Q: What does PBEsol give for Geᵢ diffusion in bixbyite indium(III) oxide (Ia3̄) (path: the lowest for long-range travel, charge +4) (remark: depends on the cell's size; a rival form or path lies close; not checked against measurements)?
A: The activation volume for migration (positive when the barrier increases with pressure) is -4.2 Å^3, the lowest slope of migration energy vs. tensile biaxial strain in the (001) plane among hop orientations is -156 meV/%, the dE_m/dε for in-plane biaxial strain, (001) plane (ε > 0 in tension, max. over orientations) is 178 meV/%, the lower limit over orientations of the slope of hopping barrier versus tensile strain, uniaxial loading along [110] is -90 meV/% and the maximum strain derivative of the migration barrier over orientations, uniaxial stress along [110] (tensile strain positive) is 186 meV/%.

Q: What does RPBE//r2SCAN+rVV10 give for the reaction HfCl4 → HfCl3* + Cl* (dissociative adsorption) on (2×1)-O/Mo(110) with 1/2 ML of O at 3-fold sites (1.12 nm² supercell) (remark: r2SCAN+rVV10 missed its lab check on barriers; a higher saddle may lie on the way; other bonds change too)?
A: The activation energy from the start of the reaction path is 0.11 eV, the ΔE‡ measured from the infinitely separated reactants is -0.20 eV and the activation energy for the back reaction is 0.03 eV.

Q: What does r2SCAN+rVV10//rev-vdW-DF2 give for the (210) surface of Mo3Si (Pm-3n) (outer planes as cut: Mo4Si/Mo/Si/Mo at depths of 0.0/0.5/1.1/1.6 Å) (remark: not checked against measurements)?
A: The work function φ is 4.6 eV.

Task: estimate the HSE06 result for a germanium substitutional on carbon (GeC) in zinc blende silicon carbide (electrically neutral).
Answer: distance between Ge and its 4 nearest Si neighbours 2.16 Å and Ge–Si stretching force constant for the 4 nearest Si neighbors 17.9 eV/Å²

Q: What does B2GP-PLYP-D3(BJ)//ωB97X-D3(BJ) give for the process VO₂F(g) + e⁻ → VO₂(g) + F⁺(g) + 2e⁻ (remark: not checked against measurements)?
A: The thermodynamic energy threshold E_thr at 0 K is 23.47 eV.

Q: What does r2SCAN give for a Ga atom (bonded to 4 O; 3.19 Å from the defect) at interstitial H (charge -1; as a hydroxyl; nearest metals Zn at 2.3 Å, Ga at 2.5 Å, Zn at 2.8 Å, Ga at 2.9 Å and Ga at 3.2 Å) in amorphous InGaZnO4 (remark: not checked against measurements; a learned potential made the glass; it may ionize in a larger cell; metals trap two of the electrons, and in HSE06 such forms are almost never as stable as charge +1; includes a lasting rearrangement of the glass; without the cell's charged background, about 0.2 eV higher per unit of positive charge; with the core hole its sign may differ)?
A: The initial-state Ga 1s core-level shift (CLS) from the mean Ga binding energy in the defect-free film is 0.13 eV and the Ga 1s binding energy shift without final-state effects, relative to the same atom in the absence of the defect is -0.15 eV.

Task: estimate the DD-r2SCAN result for an arsenic vacancy (VAs) in cubic boron arsenide (ground-state structure at each charge state q) (remark: the same atoms are lower as another defect; not checked against measurements).
Answer: ε(+/0) − E_v 0.69 eV, shift per unit pressure of the (+1/0) defect level measured from the valence band edge, E_T − E_V -4 meV/GPa and pressure dependence of the (+1/0) level depth below E_C, d(E_C − E_T)/dP -3 meV/GPa

Q: What does r2SCAN give for an O atom (bonded to 3 Ga; 2.70 Å from the defect) at interstitial H (charge -1; as a hydroxyl; nearest metals Ga at 2.4 Å, Ga at 2.7 Å, Ga at 3.6 Å, Ga at 3.7 Å and Ga at 3.7 Å) in amorphous Ga₂O₃ (a-Ga₂O₃) (remark: such values missed their lab check; a learned potential made the glass; metals trap two of the electrons, and in HSE06 such forms are almost never as stable as charge +1)?
A: The C_Q(¹⁷O) is 3.47 MHz and the quadrupole asymmetry parameter η is 0.46.

Q: What does r2SCAN+rVV10 give for AlMe2(OiPr) adsorbed on α-cristobalite SiO2(101) with 4.9 single silanols per nm² (molecular adsorption, coverage 0.61 nm⁻²) (remark: this method missed its lab check; counts from the monomer, though the vapour can be largely dimers)?
A: The binding energy to the surface (negative if bound) is -1.67 eV.

Q: What does r2SCAN give for wurtzite AlN doped with 16.7% B on the cation sites ((0001) film, +2% biaxial strain, Al₄₀B₈N₄₈ SQS cell, homogeneous polarization switching via the h-BN-like structure) (remark: not checked against measurements)?
A: The ferroelectric switching barrier is 290.4 meV per formula unit and the reaction energy of polarization switching, E_final − E_initial, without dopant rearrangement is -0.2 meV per formula unit.

Q: What does PBE0-D3(BJ) give for the gas-phase reaction MoO2F2 → MoOF2 + O (remark: not checked against measurements)?
A: The bond-breaking enthalpy at 298 K is 600.0 kJ/mol and the ΔrS(298 K, 1 bar) is 161 J/(mol K).

Task: estimate the r2SCAN+rVV10 result for O₂ adsorbed on a bare MgO(100) slab (molecular adsorption, coverage 0.71 nm⁻²).
Answer: shortest O_ads–Mg_surf bond distance 2.57 Å and largest change in oxygen-oxygen bond length on adsorption 0.001 Å

Task: estimate the r2SCAN result for Al-doped monoclinic Hf₀.₅Zr₀.₅O₂ (P21/c) with Al on 6.25% of cation sites and charge-compensating vacancies on 1.56% of O sites (-3% biaxial strain relative to the polar phase's (001) plane, lowest-energy orientation for this phase, one Hf₁₅Zr₁₅Al₂O₆₃ SQS cell) (remark: not checked against measurements).
Answer: film energy relative to the polar orthorhombic phase (Pca2_1) film -43.4 meV per formula unit

Q: What does harmonic transition-state theory on r2SCAN+rVV10//rev-vdW-DF2 give for SiI₂N(CH₃)₂* dissociation to N(CH₃)₂* and SiI₂* on the silicon-terminated (021) surface of C49-phase TiSi₂ (a < c < b setting) (remark: the same calculation in rev-vdW-DF2 missed its lab check on barriers; the saddle has no imaginary mode on a rigid slab; further bonds break past the saddle)?
A: The base-10 logarithm of the forward reaction rate constant in s⁻¹ at 200 °C is 9.0, the base-10 logarithm of the forward reaction rate constant in s⁻¹ at 300 °C is 9.7 and the base-10 logarithm of the forward reaction rate constant in s⁻¹ at 400 °C is 10.3.

Task: estimate the r2SCAN+rVV10 result for (001)-oriented polar orthorhombic ZrO₂ (space group Pca2_1) between short-circuited (0001)-oriented rhenium electrodes (8 cation monolayers, misfit taken up by straining the hcp Re, atomically abrupt interfaces, no domain walls, polarization referred to the cubic fluorite structure) (remark: not checked against measurements; the electrode is strained by up to 6.0%).
Answer: fraction of the bulk out-of-plane polarization retained at the center of the film 114 %

Task: estimate the rev-vdW-DF2 result for the reaction (MeCp)* + O* → cyclo[C(CH2)CHCHCHCH]* + OH* on Rh(111) (remark: this method missed its lab check; the barrier may be too low, as DFT didn't follow the whole path).
Answer: activation barrier from reactants adsorbed at infinite separation 1.10 eV

Q: What does HSE06 ΔSCF on r2SCAN+rVV10 geometries give for a Cl atom (bonded to Si; one of 2 alike) of intact adsorbed SiCl2 on amorphous Al₂O₃ with a surface OH density of 7.2 nm⁻² (surface concentration Γ = 0.90 nm⁻²) (remark: its lab check passed, but had no case like this; one small patch, and a learned potential made the glass; the surface is metastable, as it has a lower form; at best metastable, as a reacted form is lower; a bond of the surface opens)?
A: The binding energy E_b of the chlorine 2p3/2 level with respect to the vacuum level of the surface without adsorbates (calibrated to one measured line) is 203.84 eV.

Q: What does transition-state theory on r2SCAN+rVV10 give for tetrakis(tert-butoxo)hafnium adsorbed on a full inhibitor layer of (dimethylamino)trimethylsilane (bound by SiMe3(NMe2) + H* → SiC3H9* + C2H7N; 2.5 per nm²), less one molecule per cell, on OH-terminated amorphous HfO₂ (6.7 OH nm⁻²) (surface cell area 1.19 nm²) (remark: not checked against measurements; crowded by its periodic images; one patch of a glass that a learned potential made; with estimated vibrations)?
A: The Arrhenius E_des for intact molecular desorption at 250 °C is 1.15 eV, the log10 A (s⁻¹), molecular desorption, 250 °C is 20.8, the common logarithm of k_des in s⁻¹ for the molecularly adsorbed species leaving intact at 150 °C is 7.1, the common logarithm of k_des in s⁻¹ for the molecularly adsorbed species leaving intact at 250 °C is 9.8 and the common logarithm of k_des in s⁻¹ for the molecularly adsorbed species leaving intact at 350 °C is 11.5.

Q: What does r2SCAN give for the full screw dislocation in gallium antimonide (GaSb) (F4̄3m) (1/2⟨110⟩ dislocation, line along ⟨110⟩, most stable core structure found, dipole array with a core–core distance of 21 Å) (remark: the same calculation in HSE06 missed its lab check)?
A: The highest occupied electronic state referenced to the bulk valence band edge (bulk E_g = 0.42 eV) is 0.08 eV and the E_LUMO − E_VBM(bulk) (bulk E_g = 0.42 eV) is 0.34 eV.

Q: What does PBEsol ΔSCF on r2SCAN+rVV10 geometries give for a Si atom (in Cl2Si; bonded to 2 Cl, and to 3 Ru of the surface) of reacted SiHCl3 (split into Cl2Si (on Ru), H (on Ru) and Cl (on Ru)) on clean (0001) surface of ruthenium (surface concentration Γ = 0.99 nm⁻²) (remark: not checked against measurements; other products may be lower)?
A: The vacuum-referenced Si 2p3/2 BE shift (WF of the adsorbate-free surface added) from Si coordinated to H and 3 Cl in SiHCl₃ vapor is -3.99 eV.

Task: estimate the rev-vdW-DF2 result for SiI₂ bound to the Si-terminated (210) face of TiSi (unit cell with b < c < a) (remark: a bond is so stretched that an adsorbate may be little more than its pieces).
Answer: smallest bond length between I of the adsorbate and Ti of the surface 2.81 Å, minimum Si(ads)-Si(surf) bond distance 2.47 Å, smallest bond length between Si of the adsorbate and Ti of the surface 2.58 Å and intra-adsorbate I–Si bond length 2.68 Å

Q: What does HSE06 give for the Σ3 [11̄0] (441)/(225) asymmetrical tilt grain boundary in diamond-structure silicon (remark: from thin grains and few k-points, so it can be tenths of an eV off; the two grains' band edges are offset, which narrows the gap)?
A: The calculated forbidden gap is 0.00 eV.

Q: What does PBEsol + Landauer transport give for interstitial C at the asymmetric 52.2° grain boundary (3 -4 0)/(2 -11 10) (Σ75) in CsCl-type NiAl (site ranked 2 of 108 from the most stable by a learned potential, 0.81 solute atoms per nm²) (remark: the same calculation in r2SCAN missed its lab check on pure metals' clean boundaries; may depend on the cell's size; may not be converged)?
A: The Δγ_GB (specific resistance change from the clean GB) is 0.072 fΩ m², the specific resistance (resistance × area) is 0.761 fΩ m², the average reflection probability R for electrons incident from the (3 4̄ 0) grain is 43.8 %, the average reflection probability R for electrons incident from the (2 1̄1 10) grain is 44.2 % and the conductance per area from the Landauer formula is 0.5786 ×10¹⁵ S/m².

Q: What does r2SCAN give for polar orthorhombic (Pca21) HfO2 with Bi on 12.5% of the cation sites and compensating vacancies on 3.12% of the O sites (stress-free, one quasi-random Hf28Bi4O62 cell, uniform polarization reversal through the tetragonal structure) (remark: not checked against measurements)?
A: The ferroelectric switching barrier is 72.3 meV per formula unit, the reaction energy of polarization switching, E_final − E_initial, without dopant rearrangement is 35.1 meV per formula unit and the half of the polarisation reversal 2P_s along the c-axis is 38.6 μC cm⁻².

Task: estimate the r2SCAN+rVV10 result for the reaction C2H3O2* + H2 → AcOH + H* at a full inhibitor layer of acetic acid (bound by AcOH + OH* → C2H3O2* + H2O; 5.6 per nm²) on Cu₂O(100) with 5.6 bridging OH per 100 Å² (model for the native oxide on copper) (surface cell area 1.43 nm²) (remark: the reference surface relaxed to a lower form).
Answer: length of the new H-Cu bond in the product 1.57 Å

Task: estimate the HSE06 ΔSCF result for a Si atom (bonded to 1 O at 1.69 Å and 3 Si at 2.36 to 2.42 Å; 2.8 Å from the defect's centre; 2.6 Å into the Si from the interface) at a regular Si-Si bond with added Cl (charge -1; 1.1 Å into the Si from the interface) in a stack of Si(001) with an overlayer of SiO₂ (model 2) (remark: atoms' shifts narrowly missed their lab check; one small model of the interface; the passivant doesn't stay bonded at the defect; the frozen core made Si's shifts 12% too large in test molecules).
Answer: Si 2p XPS chemical shift from the mean binding energy inside the defect-free silicon 0.64 eV

Q: What does RPBE//rev-vdW-DF2 give for the elementary step SiH₄* + * → SiH₃* + H* on Cu(111) (remark: not checked against measurements)?
A: The reaction energy for separately adsorbed reactants and products is -0.47 eV.

Task: estimate the r2SCAN ΔSCF on r2SCAN+rVV10 geometries result for a surface N atom (bonded to 3 Si, and to Hf of the adsorbate; 1.5 Å below the adsorbate-free surface's top heavy atom) beside intact adsorbed HfF4 on a-Si₃N₄ surface at coverages of 4.3 nm⁻² for NH₂ and 4.3 nm⁻² for NH (surface concentration Γ = 0.86 nm⁻²) (remark: its lab check passed, but had no case like this; one small patch, and a learned potential made the glass; the surface is metastable, as it has a lower form).
Answer: binding energy E_b of the nitrogen 1s level with respect to the vacuum level of the surface without adsorbates (calibrated to one measured line) 401.87 eV, N 1s chemical shift referenced to the substrate's own N 1s line 0.85 eV, initial-state contribution to the substrate-referenced nitrogen 1s binding-energy shift 1.01 eV and N 1s XPS shift due to final-state effects, measured from the substrate's own peak -0.16 eV

Task: estimate the ωB97X-D3(BJ) result for the gas-phase abstraction Rh(Me-amd)(CO)2 + OH → Rh(CH3NC(CH2)NCH3)(CO)2 + H2O (Me-amd: N,N'-dimethylacetamidinate).
Answer: activation entropy at 298 K and 1 bar relative to the separated reactants on the doublet surface -184.2 J/(mol K) and ZPE contribution to ΔH‡ relative to the separated reactants on the doublet surface 2.2 kJ/mol

Task: estimate the PBE0-D3(BJ)//ωB97X-D3(BJ) result for electron attachment to an isolated PH(SiH₃) molecule with dissociation into neutral PH and the SiH₃⁻ anion (remark: not checked against measurements).
Answer: thermodynamic energy threshold E_thr at 0 K 1.50 eV

Q: What does r2SCAN+rVV10//rev-vdW-DF2 give for the elementary step *SiOC(CH₃)(CHC(CH₃)(O)) → *acac + *Si over Ir(211) (acac: acetylacetonate) (remark: not checked against measurements)?
A: The reaction energy for separately adsorbed reactants and products is 0.31 eV.

Task: estimate the r2SCAN result for an In atom (neighbours O at 2.08, 2.11 and 2.14 Å; nearest metal In at 3.39 Å; 2.0 Å from the defect) with the most spin in its sphere at an O vacancy (charge +1; the missing O was bonded to 3 In; nearest metals In at 2.0 Å, In at 2.1 Å, In at 2.9 Å, In at 3.2 Å and In at 3.7 Å) in amorphous In-Zn oxide (In:Zn = 2:1) (remark: a learned potential made the glass; it may ionize in a larger cell; this form is never the stable one in HSE06).
Answer: l = 0 component of the spin population in the atom's PAW augmentation sphere 0.119 electrons, p spin population ρ_p inside the atom's PAW sphere 0.061 electrons and spin-up minus spin-down d occupation in the atom's PAW sphere -0.001 electrons